DFT (r2SCAN) predicts that a Zn atom (bonded to 4 O at 1.96 to 2.05 Å) in amorphous In-Ga-Zn oxide (In:Ga:Zn = 5:1:6) (defect-free, quenched sample 3) (remark: such values missed their lab check; a learned potential made the glass) has a ⁶⁷Zn quadrupolar coupling constant C_Q of 12.9 MHz and a quadrupolar asymmetry parameter η_Q of 0.55.

DFT (r2SCAN) gives a Hg_In center in bixbyite In2O3 (#206) (q = +1, 6-fold coordinated In site, host In–O bond lengths 2.13–2.23 Å) (remark: such values missed their lab check, which had only other elements) an In 3d core-electron binding energy shift ΔCEBE referenced to defect-free bulk (initial-state model, mean of 2 atoms at a distance of 3.4 Å from the defect centre) of 0.52 eV, an In 3d core-electron binding energy shift ΔCEBE referenced to defect-free bulk (initial-state model, mean of 4 atoms at a distance of 3.5 Å from the defect centre) of 0.25 eV and an In 3d core-electron binding energy shift ΔCEBE referenced to defect-free bulk (initial-state model, mean of 3 atoms at a distance of 3.8 Å from the defect centre) of 0.43 eV.

DFT (r2SCAN) predicts that Cl at the coincidence interface of Ru(0001) with Si-terminated 3C-SiC(111) (substituting on the most compressed Ru site, one solute atom per 0.76 nm², matched at 4:3 surface cells, rotated by 30°, SiC strained by 1.4% and 1.4%) (remark: not checked against measurements; an idealized interface, with no sites tried inside the SiC) has an energy change on moving the solute from a substitutional site in bulk Ru to the segregation site of -0.21 eV.

r2SCAN-D4//ωB97X-D3(BJ) gives the gas-phase ion-pair formation e⁻ + GeMe3(OMe) → GeMe2(OMe)⁺ + CH3⁻ + e⁻ (remark: not checked against measurements) a thermochemical onset at 0 K of 9.64 eV.

scalar-relativistic r2SCAN gives the isolated neutral Cl–Sb diatomic system (for the lowest-energy unrestricted determinant found) a net number of unpaired spins at a separation of 2 Å of 2 and a net number of unpaired spins at a separation of 2.2 Å of 2.

transition-state theory on rev-vdW-DF2//r2SCAN+rVV10 predicts that tricarbonyl(trimethylenemethane)ruthenium adsorbed on a full inhibitor layer of HCOOH (bound by HCOOH + OH* → CHO2* + H2O; 1.4 per nm²), less one molecule per cell, on methylated amorphous SiO2 (a model of SiOCH), with 2.8 Si-CH3 and 1.4 OH per nm² (1.45 nm² cell, gas at 10 Pa) (remark: not checked against measurements; one patch of a glass that a learned potential made; the slab may have a lower form; with estimated vibrations) has a log10 of the equilibrium fractional coverage by the intact molecule at 250 °C, ignoring reactions of -10.2.

hybrid DFT (HSE06) gives V_O near the a-SiO2/a-InGaZnO4 interface, model 2 (at a depth of 5.7 Å in amorphous SiO2 from interface 2) (remark: one site in one model; a metastable level; this method missed its lab check) an ε(+1/0) − E_VBM, a-InGaZnO4 of 2.34 eV.

r2SCAN+rVV10 gives the reaction Zr* + 4 F* + 4 CH3OH(g) → Zr vacancy + Zr(OCH3)4(g) + 4 HF(g) at a top Zr atom (originally bonded to 6 F) on β-phase ZrF4(100) (periodic surface cell, 1.54 nm² in area) (remark: this method missed its lab check on which materials etch) a ΔE_overall per atom removed of 5.38 eV.